Relaxed structures from a DFT study of these cases:
- the reaction Zr(OH)* + F* + H2O(g) → Zr(OH)2* + HF(g) at a top Zr atom (originally bonded to 6 F) on β-ZrF4(100)
- the reaction Zr(OH)2* + 2 F* → Zr vacancy + ZrF2(OH)2(g) at a top Zr atom (originally bonded to 6 F) on β-ZrF4(100)
- the reaction Zr* + 4 F* → Zr vacancy + ZrF4(g) at a top Zr atom (originally bonded to 6 F) on β-ZrF4(100)
- the reaction Zr* + 4 F* + 2 H2O(g) → Zr vacancy + ZrF2(OH)2(g) + 2 HF(g) at a top Zr atom (originally bonded to 6 F) on β-ZrF4(100)
- the etch reaction ZrF4(s) + 2 H2O(g) → ZrF2(OH)2(g) + 2 HF(g) of bulk ZrF4 (C2/c)
- a top Zr atom (originally bonded to 6 F) carrying 1 OH (the surface has 1 F fewer) on β-ZrF4(100)
- a top Zr atom (originally bonded to 6 F) carrying 2 OH (the surface has 2 F fewer) on β-ZrF4(100)

They can include metastable forms and reference structures, such as a clean host or a free molecule. Learned potentials proposed many of the starting structures, and made any amorphous part.

A slab (F126H2O2Zr32), relaxed in r2SCAN+rVV10 with the first 54 atoms held:
162
Lattice="12.5928 0 0 3.1541 12.1914 0 0 0 32.5" pbc="T T F"
F 8.293 0.229 6.013
F 3.203 1.425 6
F 3.574 6.325 6.014
F 11.076 7.521 6
F 10.513 4.226 6.604
F 6.764 6.041 6.618
F 5.794 10.322 6.604
F 14.638 12.137 6.618
F 1.495 4.386 6.896
F 9.369 10.482 6.896
F 5.878 0.895 7.079
F 13.751 6.991 7.079
F 4.005 3.724 7.285
F 11.879 9.819 7.285
Zr 4.113 1.719 7.613
Zr 2.83 5.574 7.57
Zr 11.987 7.815 7.613
Zr 10.704 11.67 7.57
F 10.845 2.102 8.087
F 6.126 8.197 8.088
F 8.74 5.354 8.188
F 4.021 11.45 8.188
F 11.486 5.972 8.32
F 6.767 12.068 8.32
F 4.787 5.819 8.4
F 12.66 11.915 8.4
Zr 11.532 0.152 8.48
Zr 10.416 4.125 8.471
Zr 6.812 6.248 8.48
Zr 5.697 10.221 8.471
F 7.436 0.999 9.049
F 2.662 2.151 9
F 2.717 7.094 9.049
F 10.536 8.247 9.001
F 0.376 1.393 9.327
F 5.309 2.244 9.284
F 8.855 3.015 9.265
F 12.305 3.808 9.312
F 6.688 4.335 9.289
F 8.249 7.488 9.327
F 13.182 8.34 9.285
F 4.135 9.111 9.265
F 7.586 9.904 9.312
F 14.561 10.431 9.289
F 2.225 4.56 9.396
F 10.1 10.656 9.396
F 10.72 0.757 10.428
Zr 7.088 2.545 10.386
Zr 1.327 2.974 10.4
F 10.132 5.055 10.414
F 6.001 6.853 10.428
Zr 2.369 8.641 10.386
Zr 9.201 9.069 10.4
F 5.413 11.15 10.414
F 6.202 0.953 11.435
F 14.088 7.049 11.442
F 9.706 7.287 11.446
F 1.831 1.192 11.451
F 8.638 1.645 11.492
F 3.091 3.338 11.498
F 8.027 4.058 11.46
F 13.391 4.642 11.543
F 3.922 7.742 11.491
F 10.959 9.434 11.504
F 3.309 10.151 11.461
F 8.669 10.741 11.536
F 12.28 2.461 11.562
F 5.622 3.471 11.558
F 7.563 8.555 11.564
F 13.494 9.576 11.55
Zr 9.382 5.394 12.342
Zr 4.663 11.485 12.345
F 12.213 0.097 12.365
Zr 10.608 1.466 12.366
F 10.288 3.489 12.384
F 7.493 6.195 12.371
Zr 5.888 7.561 12.369
F 5.573 9.583 12.386
F 5.087 5.685 12.745
F 12.962 11.785 12.748
F 11.387 5.681 12.774
F 6.669 11.778 12.781
F 2.688 5.174 13.129
F 12.482 7.881 13.141
F 10.562 11.267 13.132
F 4.605 1.788 13.167
Zr 4.298 3.817 13.175
Zr 13.4 5.987 13.159
Zr 12.181 9.913 13.174
Zr 8.686 12.084 13.152
F 6.916 1.272 13.94
F 1.504 0.653 13.972
F 9.308 1.801 13.985
F 13.086 4.048 14.047
F 8.619 4.346 14.02
F 9.387 6.765 13.964
F 2.185 7.346 13.977
F 4.582 7.881 13.981
F 8.377 10.129 14.024
F 3.904 10.425 14.021
F 11.81 1.863 14.074
F 2.664 2.843 14.061
F 6.221 3.665 14.064
F 7.088 7.963 14.084
F 10.568 8.934 14.085
F 14.096 9.741 14.063
F 4.891 0.167 15.097
Zr 0.971 2.303 15.143
Zr 7.815 2.732 15.111
F 4.16 4.623 15.109
F 12.714 6.287 15.096
Zr 8.852 8.413 15.141
Zr 3.103 8.818 15.128
F 12.048 10.737 15.098
F 9.568 3.214 16.131
F 4.878 9.267 16.129
F 0.208 0.683 16.248
F 8.212 0.967 16.194
F 2.613 1.461 16.23
F 6.04 2.2 16.176
F 8.09 6.762 16.221
F 3.502 7.042 16.215
F 13.92 8.294 16.197
F 1.866 3.887 16.273
F 10.465 7.564 16.271
F 9.761 10.016 16.251
F 12.134 3.034 16.459
F 7.335 4.226 16.505
F 7.456 9.14 16.485
F 15.25 10.313 16.494
Zr 4.499 1.114 17.041
Zr 3.333 5.13 17.05
Zr 12.366 7.221 17.045
Zr 11.239 11.251 17.035
F 6.744 11.452 17.131
F 13.28 11.847 17.122
F 11.483 5.357 17.189
F 5.379 5.707 17.213
F 4.107 3.201 17.338
F 11.985 9.316 17.33
F 14.082 6.06 17.422
F 9.386 12.167 17.447
Zr 10.711 3.504 17.949
Zr 7.299 5.734 17.897
Zr 15.172 11.829 17.93
Zr 5.992 9.625 17.954
F 9.204 5.138 18.205
F 4.516 11.215 18.229
F 6.945 7.648 18.441
O 11.731 1.597 18.601
F 9.195 2.53 18.612
F 4.514 8.629 18.651
F 4.3 1.125 18.908
F 3.438 5.193 18.922
F 12.228 7.272 18.92
F 11.404 11.325 18.91
H 11.536 1.598 19.55
F 6.794 4.921 19.514
F 6.909 10.15 19.516
O 14.553 10.991 19.498
F 11.426 4.087 19.606
H 14.09 10.551 20.211

A slab (F126H2O2Zr32), relaxed in r2SCAN+rVV10 with the first 54 atoms held:
162
Lattice="12.5928 0 0 3.1541 12.1914 0 0 0 32.5" pbc="T T F"
F 8.293 0.229 6.013
F 3.203 1.425 6
F 3.574 6.325 6.014
F 11.076 7.521 6
F 10.513 4.226 6.604
F 6.764 6.041 6.618
F 5.794 10.322 6.604
F 14.638 12.137 6.618
F 1.495 4.386 6.896
F 9.369 10.482 6.896
F 5.878 0.895 7.079
F 13.751 6.991 7.079
F 4.005 3.724 7.285
F 11.879 9.819 7.285
Zr 4.113 1.719 7.613
Zr 2.83 5.574 7.57
Zr 11.987 7.815 7.613
Zr 10.704 11.67 7.57
F 10.845 2.102 8.087
F 6.126 8.197 8.088
F 8.74 5.354 8.188
F 4.021 11.45 8.188
F 11.486 5.972 8.32
F 6.767 12.068 8.32
F 4.787 5.819 8.4
F 12.66 11.915 8.4
Zr 11.532 0.152 8.48
Zr 10.416 4.125 8.471
Zr 6.812 6.248 8.48
Zr 5.697 10.221 8.471
F 7.436 0.999 9.049
F 2.662 2.151 9
F 2.717 7.094 9.049
F 10.536 8.247 9.001
F 0.376 1.393 9.327
F 5.309 2.244 9.284
F 8.855 3.015 9.265
F 12.305 3.808 9.312
F 6.688 4.335 9.289
F 8.249 7.488 9.327
F 13.182 8.34 9.285
F 4.135 9.111 9.265
F 7.586 9.904 9.312
F 14.561 10.431 9.289
F 2.225 4.56 9.396
F 10.1 10.656 9.396
F 10.72 0.757 10.428
Zr 7.088 2.545 10.386
Zr 1.327 2.974 10.4
F 10.132 5.055 10.414
F 6.001 6.853 10.428
Zr 2.369 8.641 10.386
Zr 9.201 9.069 10.4
F 5.413 11.15 10.414
F 9.706 7.29 11.448
F 6.211 0.963 11.46
F 1.829 1.191 11.452
F 8.64 1.645 11.491
F 3.102 3.334 11.475
F 5.619 3.48 11.545
F 8.023 4.057 11.47
F 14.093 7.059 11.466
F 3.922 7.743 11.494
F 10.978 9.437 11.469
F 13.493 9.583 11.535
F 3.305 10.153 11.47
F 12.28 2.456 11.554
F 13.396 4.638 11.554
F 7.561 8.552 11.555
F 8.677 10.737 11.551
Zr 9.384 5.392 12.341
Zr 4.664 11.485 12.345
F 12.213 0.098 12.388
Zr 10.609 1.468 12.369
F 10.291 3.489 12.369
F 7.494 6.195 12.383
Zr 5.887 7.563 12.369
F 5.573 9.583 12.371
F 5.094 5.689 12.758
F 11.392 5.687 12.764
F 6.671 11.785 12.774
F 12.97 11.785 12.759
F 2.696 5.182 13.107
Zr 12.175 9.908 13.146
F 10.571 11.279 13.113
F 4.618 1.79 13.18
Zr 4.297 3.815 13.156
Zr 13.399 5.983 13.18
F 12.495 7.886 13.161
Zr 8.683 12.082 13.176
F 1.507 0.641 13.972
F 6.897 1.237 14.023
F 9.295 1.803 13.983
F 2.635 2.827 13.989
F 6.25 3.65 14.039
F 8.673 4.331 14.043
F 9.387 6.743 13.961
F 4.572 7.895 13.993
F 10.511 8.924 13.975
F 14.13 9.73 14.032
F 3.959 10.417 14.05
F 11.814 1.923 14.059
F 13.093 4.081 14.076
F 2.17 7.309 14.056
F 7.088 8.016 14.057
F 8.362 10.17 14.052
F 4.834 0.192 15.134
Zr 0.992 2.295 15.14
Zr 7.817 2.749 15.123
F 4.162 4.567 15.082
F 12.654 6.306 15.116
Zr 8.864 8.404 15.123
Zr 3.096 8.836 15.137
F 12.039 10.647 15.073
F 7.998 6.8 16.137
F 12.712 0.73 16.177
F 8.216 0.971 16.227
F 2.63 1.447 16.207
F 6.053 2.259 16.235
F 9.596 3.084 16.206
F 1.94 3.868 16.228
F 10.483 7.581 16.211
F 13.913 8.361 16.236
F 4.882 9.18 16.236
F 9.812 10.011 16.192
F 3.501 7.067 16.261
F 12.235 3.148 16.508
F 7.456 4.281 16.467
F 7.538 9.213 16.512
F 2.761 10.364 16.47
Zr 3.375 5.133 17.042
Zr 12.368 7.255 17.049
Zr 11.27 11.24 17.015
F 13.282 11.671 17.021
Zr 4.513 1.153 17.059
F 5.399 5.556 17.116
F 11.297 5.427 17.231
F 6.631 11.492 17.24
F 14.044 6.026 17.334
F 4.08 3.181 17.418
F 11.94 9.289 17.419
F 9.367 12.138 17.395
Zr 10.787 3.56 17.9
Zr 6.061 9.648 17.91
Zr 7.356 5.8 17.952
Zr 15.204 11.87 17.982
F 10.834 1.575 18.205
F 6.19 7.639 18.227
F 9.018 4.38 18.44
O 4.276 10.441 18.595
F 0.735 0.905 18.739
F 8.685 6.981 18.657
F 4.408 1.084 18.931
F 3.425 5.322 18.908
F 12.305 7.197 18.924
F 11.417 11.429 18.899
F 11.699 3.846 19.517
F 6.6 5.039 19.501
H 4.352 10.64 19.541
O 14.302 11.191 19.516
F 6.869 9.921 19.593
H 13.421 11.094 19.887

A slab (F126H2O2Zr32), relaxed in r2SCAN+rVV10 with the first 54 atoms held:
162
Lattice="12.5928 0 0 3.1541 12.1914 0 0 0 32.5" pbc="T T F"
F 8.293 0.229 6.013
F 3.203 1.425 6
F 3.574 6.325 6.014
F 11.076 7.521 6
F 10.513 4.226 6.604
F 6.764 6.041 6.618
F 5.794 10.322 6.604
F 14.638 12.137 6.618
F 1.495 4.386 6.896
F 9.369 10.482 6.896
F 5.878 0.895 7.079
F 13.751 6.991 7.079
F 4.005 3.724 7.285
F 11.879 9.819 7.285
Zr 4.113 1.719 7.613
Zr 2.83 5.574 7.57
Zr 11.987 7.815 7.613
Zr 10.704 11.67 7.57
F 10.845 2.102 8.087
F 6.126 8.197 8.088
F 8.74 5.354 8.188
F 4.021 11.45 8.188
F 11.486 5.972 8.32
F 6.767 12.068 8.32
F 4.787 5.819 8.4
F 12.66 11.915 8.4
Zr 11.532 0.152 8.48
Zr 10.416 4.125 8.471
Zr 6.812 6.248 8.48
Zr 5.697 10.221 8.471
F 7.436 0.999 9.049
F 2.662 2.151 9
F 2.717 7.094 9.049
F 10.536 8.247 9.001
F 0.376 1.393 9.327
F 5.309 2.244 9.284
F 8.855 3.015 9.265
F 12.305 3.808 9.312
F 6.688 4.335 9.289
F 8.249 7.488 9.327
F 13.182 8.34 9.285
F 4.135 9.111 9.265
F 7.586 9.904 9.312
F 14.561 10.431 9.289
F 2.225 4.56 9.396
F 10.1 10.656 9.396
F 10.72 0.757 10.428
Zr 7.088 2.545 10.386
Zr 1.327 2.974 10.4
F 10.132 5.055 10.414
F 6.001 6.853 10.428
Zr 2.369 8.641 10.386
Zr 9.201 9.069 10.4
F 5.413 11.15 10.414
F 6.191 0.95 11.426
F 14.092 7.047 11.442
F 9.704 7.288 11.445
F 1.832 1.193 11.45
F 8.632 1.64 11.492
F 3.098 3.343 11.486
F 8.027 4.058 11.462
F 3.925 7.743 11.489
F 10.957 9.435 11.509
F 3.312 10.15 11.459
F 8.666 10.741 11.53
F 12.278 2.46 11.56
F 5.622 3.465 11.559
F 13.394 4.638 11.55
F 7.561 8.557 11.565
F 13.503 9.576 11.562
Zr 9.382 5.396 12.344
Zr 4.661 11.482 12.346
F 12.209 0.096 12.361
Zr 10.604 1.466 12.363
F 10.285 3.488 12.381
F 7.494 6.196 12.372
Zr 5.889 7.559 12.372
F 5.572 9.582 12.398
F 5.088 5.681 12.745
F 12.964 11.784 12.749
F 11.386 5.682 12.77
F 6.671 11.779 12.784
F 2.691 5.185 13.131
F 12.479 7.884 13.127
F 10.563 11.268 13.127
Zr 8.691 12.083 13.139
F 4.6 1.788 13.181
Zr 4.291 3.814 13.171
Zr 13.398 5.991 13.161
Zr 12.182 9.914 13.184
F 6.922 1.284 13.913
F 1.493 0.641 13.96
F 9.309 1.799 13.986
F 2.624 2.847 14.011
F 8.625 4.351 14.023
F 9.389 6.775 13.966
F 2.177 7.351 13.989
F 4.572 7.868 13.978
F 8.378 10.124 14.02
F 3.889 10.415 14.025
F 11.807 1.874 14.063
F 6.223 3.677 14.057
F 13.076 4.075 14.068
F 7.085 7.958 14.093
F 10.579 8.941 14.106
F 14.087 9.739 14.103
F 4.932 0.167 15.093
Zr 0.959 2.297 15.132
Zr 7.809 2.736 15.102
F 4.147 4.576 15.118
F 12.696 6.32 15.091
Zr 3.112 8.807 15.144
F 12.042 10.757 15.099
Zr 8.85 8.418 15.152
F 2.647 1.445 16.147
F 9.559 3.202 16.133
F 4.914 9.245 16.098
F 0.219 0.684 16.233
F 8.182 0.969 16.197
F 6.024 2.204 16.155
F 8.107 6.739 16.23
F 3.509 7.014 16.215
F 13.944 8.297 16.233
F 1.88 3.839 16.29
F 10.454 7.6 16.292
F 9.758 10.072 16.253
F 12.134 3.057 16.451
F 7.335 4.215 16.51
F 7.481 9.1 16.513
F 2.734 10.292 16.575
Zr 4.491 1.081 17.005
Zr 12.364 7.221 17.044
Zr 11.256 11.264 17.045
F 6.762 11.398 16.982
Zr 3.331 5.101 17.059
F 13.294 11.852 17.102
F 11.437 5.377 17.157
F 5.373 5.666 17.214
F 11.991 9.324 17.325
F 4.12 3.163 17.377
F 14.069 6.028 17.398
F 6.213 0.024 17.535
Zr 10.712 3.508 17.949
Zr 7.293 5.727 17.9
Zr 5.966 9.651 17.944
Zr 15.209 11.815 17.967
F 9.2 5.1 18.233
F 6.871 7.616 18.444
O 4.622 11.368 18.404
F 11.709 1.572 18.457
F 9.244 2.487 18.627
F 4.447 8.694 18.609
H 5.224 12.076 18.691
F 3.841 0.988 18.8
F 3.422 5.178 18.93
F 12.228 7.259 18.917
F 11.423 11.32 18.924
F 7.029 10.143 19.429
F 11.587 4.072 19.521
F 6.794 4.897 19.511
O 14.44 10.978 19.466
H 13.715 10.702 20.031

A slab (F126H2O2Zr32), relaxed in r2SCAN+rVV10 with the first 54 atoms held:
162
Lattice="12.5928 0 0 3.1541 12.1914 0 0 0 32.5" pbc="T T F"
F 8.293 0.229 6.013
F 3.203 1.425 6
F 3.574 6.325 6.014
F 11.076 7.521 6
F 10.513 4.226 6.604
F 6.764 6.041 6.618
F 5.794 10.322 6.604
F 14.638 12.137 6.618
F 1.495 4.386 6.896
F 9.369 10.482 6.896
F 5.878 0.895 7.079
F 13.751 6.991 7.079
F 4.005 3.724 7.285
F 11.879 9.819 7.285
Zr 4.113 1.719 7.613
Zr 2.83 5.574 7.57
Zr 11.987 7.815 7.613
Zr 10.704 11.67 7.57
F 10.845 2.102 8.087
F 6.126 8.197 8.088
F 8.74 5.354 8.188
F 4.021 11.45 8.188
F 11.486 5.972 8.32
F 6.767 12.068 8.32
F 4.787 5.819 8.4
F 12.66 11.915 8.4
Zr 11.532 0.152 8.48
Zr 10.416 4.125 8.471
Zr 6.812 6.248 8.48
Zr 5.697 10.221 8.471
F 7.436 0.999 9.049
F 2.662 2.151 9
F 2.717 7.094 9.049
F 10.536 8.247 9.001
F 0.376 1.393 9.327
F 5.309 2.244 9.284
F 8.855 3.015 9.265
F 12.305 3.808 9.312
F 6.688 4.335 9.289
F 8.249 7.488 9.327
F 13.182 8.34 9.285
F 4.135 9.111 9.265
F 7.586 9.904 9.312
F 14.561 10.431 9.289
F 2.225 4.56 9.396
F 10.1 10.656 9.396
F 10.72 0.757 10.428
Zr 7.088 2.545 10.386
Zr 1.327 2.974 10.4
F 10.132 5.055 10.414
F 6.001 6.853 10.428
Zr 2.369 8.641 10.386
Zr 9.201 9.069 10.4
F 5.413 11.15 10.414
F 6.202 0.95 11.43
F 14.085 7.046 11.439
F 9.702 7.286 11.445
F 1.832 1.194 11.453
F 8.635 1.642 11.492
F 3.096 3.346 11.488
F 8.028 4.057 11.461
F 13.395 4.638 11.548
F 3.922 7.741 11.488
F 10.957 9.433 11.51
F 3.312 10.152 11.457
F 8.663 10.742 11.532
F 12.278 2.461 11.561
F 5.623 3.47 11.555
F 7.561 8.556 11.564
F 13.503 9.573 11.565
Zr 9.381 5.393 12.346
Zr 4.659 11.483 12.345
F 12.209 0.097 12.36
Zr 10.603 1.465 12.363
F 10.286 3.488 12.386
F 7.492 6.194 12.373
Zr 5.889 7.559 12.369
F 5.571 9.582 12.392
F 5.088 5.68 12.745
F 12.963 11.783 12.749
F 11.388 5.683 12.77
F 6.666 11.778 12.783
F 2.689 5.181 13.139
F 12.477 7.885 13.14
F 10.562 11.267 13.124
Zr 8.687 12.082 13.14
F 4.603 1.787 13.157
Zr 4.296 3.814 13.171
Zr 13.399 5.994 13.158
Zr 12.18 9.916 13.189
F 6.916 1.264 13.942
F 1.486 0.645 13.968
F 9.304 1.792 13.987
F 2.639 2.841 14.023
F 8.618 4.341 14.024
F 9.388 6.767 13.964
F 2.181 7.361 13.971
F 4.575 7.869 13.974
F 8.376 10.136 14.033
F 3.89 10.419 14.021
F 11.801 1.869 14.069
F 6.221 3.658 14.061
F 13.074 4.062 14.054
F 7.088 7.965 14.085
F 10.567 8.941 14.098
F 14.091 9.747 14.101
F 4.89 0.19 15.082
Zr 0.959 2.309 15.126
Zr 7.812 2.725 15.115
F 4.155 4.582 15.115
F 12.722 6.306 15.093
Zr 3.112 8.809 15.135
F 12.04 10.749 15.106
Zr 8.85 8.411 15.151
F 9.567 3.198 16.132
F 4.917 9.251 16.081
F 0.19 0.697 16.247
F 8.211 0.956 16.221
F 2.612 1.445 16.171
F 6.036 2.194 16.174
F 8.095 6.738 16.217
F 3.507 7.018 16.203
F 13.94 8.303 16.224
F 1.874 3.863 16.273
F 10.461 7.579 16.277
F 9.749 10.049 16.26
F 12.139 3.041 16.46
F 7.339 4.214 16.51
F 7.477 9.092 16.512
F 2.736 10.291 16.569
Zr 4.477 1.083 17.002
Zr 12.368 7.222 17.05
F 6.764 11.391 16.98
Zr 3.334 5.108 17.054
Zr 11.233 11.247 17.065
F 11.467 5.363 17.153
F 5.372 5.671 17.205
F 13.287 11.765 17.204
F 11.976 9.31 17.335
F 4.111 3.162 17.357
F 14.082 6.043 17.413
F 6.186 0.013 17.511
Zr 10.713 3.519 17.946
Zr 7.293 5.728 17.899
Zr 5.964 9.641 17.934
Zr 15.235 11.835 17.951
F 9.205 5.145 18.208
F 6.862 7.618 18.444
O 4.629 11.37 18.375
O 11.722 1.589 18.599
F 9.208 2.544 18.632
F 4.426 8.695 18.576
H 5.227 12.063 18.705
F 3.832 0.989 18.799
F 3.433 5.162 18.925
F 12.21 7.237 18.917
F 11.333 11.318 18.936
F 6.979 10.145 19.448
H 11.476 1.564 19.537
F 6.793 4.881 19.5
F 11.47 4.112 19.577
F 14.629 11.125 19.591
